DFT results

## GeSi4C5 (space group I-4m2), +1.6% biaxial strain in the (001) plane
PBE+D3(BJ) results
calculated smallest direct gap: 1.549 eV

## ZnO
HSE06@PBE results
calculated smallest direct gap: 2.670 eV
experiment: band gap = 3.37 eV (300 K)

## SnSSe (space group P-3m1)
LDA results
calculated smallest direct gap: 0.952 eV

## Pb2HfTiO6 (space group R3m)
BLYP results
calculated smallest direct gap: 2.769 eV

## YAlGa2N4 (space group I-4), uniaxial [001] strain of +0.8%
HSE06@PBE results
calculated smallest direct gap: 3.698 eV

## Zr2S3Se (space group P3m1)
HSE06@PBE results
calculated smallest direct gap: 2.110 eV

## AlSb (space group F-43m), -1.2% biaxial strain in the (001) plane
HSE06@PBE results
calculated smallest direct gap: 2.029 eV
experiment: unstrained AlSb (zincblende, F-43m): smallest direct gap = 2.22 eV

## SnSi5N8 (space group Pm)
HSE06@PBE results
calculated smallest direct gap: 4.690 eV

## Sn3S2Se4 (space group P3m1), uniaxial [1-100] strain of -0.75%
r2SCAN+D3(BJ) results
calculated smallest direct gap: 1.298 eV

## ZnTe, (001)-plane biaxial strain: +1.5%
HSE06 results
calculated smallest direct gap: 1.828 eV
experiment: unstrained ZnTe (F-43m): band gap = 2.26 eV (bulk)

## NaI (space group Fm-3m), (110)-plane biaxial strain: +0.8%
HSE06@PBE results
calculated smallest direct gap: 4.590 eV
experiment: unstrained NaI (Fm-3m): band gap = 5.89 eV

## WMo3S8 (space group Pmm2), under biaxial strain of +2% in the (010) plane, other dimensions fixed
HSE06@PBE results
calculated smallest direct gap: 1.974 eV

## Si8CGe7 (space group C2), (001)-plane biaxial strain: +0.75%
PBEsol results
calculated smallest direct gap: 0.361 eV

## Cd4SeTe3 (space group P3m1)
r2SCAN+rVV10 results
calculated smallest direct gap: 0.775 eV

## Ba2ZrTiO6 (space group Fm-3m)
LDA results
calculated smallest direct gap: 2.362 eV

## GeSi2N4 (space group Pm), -2.25% biaxial strain in the (010) plane
HSE06@PBE results
calculated smallest direct gap: 5.326 eV

## In3GaO6 (space group R3)
LDA results
calculated smallest direct gap: 1.137 eV

## KNaH4N2 (space group Pm)
LDA results
calculated smallest direct gap: 1.947 eV

## zinc-blende CdS
rSCAN results
calculated smallest direct gap: 1.498 eV
experiment: band gap = 2.42 eV (sphalerite, 298 K)

## Ca2PbP2 (space group P-4m2)
RPBE results
calculated smallest direct gap: 0.645 eV

## ScGaN2 (space group Pmmn)
PBE results
calculated smallest direct gap: 1.515 eV

## SnGeSe2 (space group Cmc21)
HSE06 results
remark: doubtful: the step to a band edge, which was taken from another method's bands, may not hold here
calculated smallest direct gap: 0.439 eV

## HfZrO4 (space group P-4m2), uniaxial [110] strain of +2%
LDA results
calculated smallest direct gap: 4.064 eV

## rhombohedral BaTiO3
LDA results
calculated smallest direct gap: 3.007 eV
experiment: BaTiO3 (tetragonal, P4mm): smallest direct gap = 3.05 eV (single crystal, 298 K, from k^2 extrapolation, optical absorption edge)

## AlBNP (space group P-6m2), (0001)-plane biaxial strain: -0.8%
r²SCAN results
calculated smallest direct gap: 1.174 eV

## HfZrS4 (space group P-3m1), uniaxial [1-100] strain of -2.4%
GW (G0W0@PBE) results
calculated smallest direct gap: 2.308 eV

## AgInMo2O8 (space group I-4), at 5 GPa
HSE06@PBE results
calculated smallest direct gap: 2.505 eV

## AlTaO4 (space group Cmmm)
HSEsol results
calculated smallest direct gap: 3.306 eV

## Ba3SrZr2O8 (space group Amm2), uniaxial [001] strain of +3%, laterally clamped
HSE06@PBE results
calculated smallest direct gap: 5.116 eV

## SnGe2Te3 (space group P-3m1)
HSEsol results
calculated smallest direct gap: 0.312 eV

## GeSi3C4 (space group P3m1)
GW (G0W0@PBE) results
calculated smallest direct gap: 4.184 eV

## AlBN2 (space group P-6m2)
PBE0 results
calculated smallest direct gap: 4.342 eV